r²SCAN run on GaN (P63mc) with Sn on 1.39% of the N sites (6.1×10²⁰ cm⁻³), periodic array of neutral dopants, at the undoped r2SCAN lattice, no spin-orbit coupling (remark: not checked against measurements) finished: computed centroid of the second-lowest minority-spin impurity band in the band gap, measured from the valence band maximum = 1.62 eV, computed energy of the bottom of the second-lowest minority-spin in-gap impurity band above the valence-band maximum = 1.54 eV, computed top of the second-lowest in-gap impurity band (minority spin) vs. VBM = 1.69 eV, filling of the second-lowest spin-minority impurity band within the gap = 50 %, localisation on Sn of the second-lowest minority-spin in-gap impurity band = 34 %, weight of the second-lowest minority-spin in-gap impurity band on the atoms neighboring Sn = 24 %